DFT results

| Crystal | Case | Theory | Remark | Fermi level, counted upwards from the conduction band minimum, at which the ion takes two electrons and parts into a neutral O vacancy and a distant ion (charge +1) [eV] |
|---|---|---|---|---|
| fluorine-on-oxygen substitutional defect in InGaZnO4 (amorphous) | taking the place of an O originally bonded to Ga 1.93 Å, Zn 1.95 Å, Ga 1.97 Å | DD-PBE0 | a learned potential made the glass; not checked against measurements; one site in one model | 0.45 |